Simulation summary

Crystal	Space group	Case	Functional	Remark	Result
bare Ti(0001) slab	-	O atom (in C3H7O; bonded to C, and to 3 Ti of the surface) of reacted iPrOH (split into C3H7O (on Ti) and H (on Ti)), surface concentration Γ = 0.84 nm⁻²	PBEsol ΔSCF on r2SCAN+rVV10 geometries	not checked against measurements; other products may be lower	core-level O 1s binding-energy shift (relative to O bonded to H and C in gaseous iPrOH, after adding the adsorbate-free surface's work function) -1.72 eV
clean GaN (11-20) facet	-	reaction Mg(C5H5)2(g) → MgC5H5* + C5H5* (dissociative adsorption; MgC5H5 goes to the Ga atom and C5H5 to the N atom) at two top atoms that face each other across a trough (bare Ga and bare N), A = 1.14 nm² per surface cell	HSE06-D3(BJ)//r2SCAN+rVV10	not checked against measurements; one fragment hasn't reached its own site	reaction energy relative to the separated reactants -0.97 eV
bare (100) face of TiN	-	surface N atom (bonded to 5 Ti, and to Ta of the adsorbate; 0.1 Å above the adsorbate-free surface's top heavy atom) beside intact adsorbed TaF5, surface concentration Γ = 0.86 nm⁻²	PBEsol ΔSCF on r2SCAN+rVV10 geometries	its lab check passed, but had no case like this	binding energy of the N 1s photoemission line (zero at the Fermi level, calibrated using one measured line) 397.83 eV; N 1s CLS relative to the substrate component 0.40 eV
OsAl	Pm-3m, #221	Si diffusion via vacancies, Al-site substitutional–vacancy pair, vacancy also on the Al site	RPBE on r2SCAN geometries	the same calculation in r2SCAN missed its lab check; an upper bound	Ea for diffusion at constant cv 3.44 eV
m-Hf0.5Zr0.5O2 (space group P21/c) with substitutional La at 6.25% of cation sites and H at 3.12% of anion sites	-	zero stress, one Hf15Zr15La2O62H2 special quasirandom structure (SQS)	DFT-r2SCAN	not checked against measurements	calculated band gap (counting any defect levels) 4.34 eV
a-InGaO (In:Ga = 1:5)	-	O atom (bonded to 3 Ga; 2.92 Å from the defect) at interstitial H (charge -1; as a hydroxyl; nearest metals Ga at 2.2 Å, In at 2.6 Å, Ga at 2.8 Å, Ga at 2.8 Å and Ga at 3.1 Å)	LAK on r2SCAN geometries	such values missed their lab check; a learned potential made the glass; metals trap two of the electrons, and in HSE06 such forms are almost never as stable as charge +1; includes a lasting rearrangement of the glass	electric quadrupole coupling constant C_Q of the O-17 nucleus 4.23 MHz
bare a-Al2O3	-	etch step *AlCl + HCl(g) → *AlCl-Cl + H (on 1 Cl) (HCl splitting its H-Cl bond; once the site has reacted with 1 HCl), initial-state d(Al–O) = 1.71, 1.79, 1.82 Å, d(Al–Cl) = 2.11 Å, 1.11 nm² surface cell	HSE06-D3(BJ)//r2SCAN+rVV10	not checked against measurements; a lower path may exist; one patch of a glass that a learned potential made	E_act (adsorbed reactants → TS) 0.89 eV; transition-state energy minus the sum of the isolated reactant energies 0.33 eV
a-GaZnO (Ga:Zn = 1:5)	-	O atom (bonded to 1 Ga and 3 Zn; 3.02 Å from the defect) at interstitial H (charge +1; as a hydroxyl; nearest metals Zn at 2.4 Å, Zn at 2.5 Å, Zn at 2.5 Å, Zn at 2.6 Å and Zn at 2.8 Å)	DFT-r2SCAN	such values missed their lab check; a learned potential made the glass; includes a lasting rearrangement of the glass; the sign means little, as η is near 1	electric quadrupole coupling constant C_Q of the O-17 nucleus -2.61 MHz; electric-field-gradient (EFG) asymmetry η 0.90